DFT results

[DFT-HSE06] InGaZnO4 (P2/m), Os on Ga's site, Ga and Zn ordered in rows, charge +3, spin 1, about Cs symmetry, nucleus: O with 1 Os at 1.76 Å and 2 Zn at 2.15 Å, 1.76 Å from the atom with the most spin: spin-up minus spin-down p occupation in the atom's PAW sphere = 0.114 electrons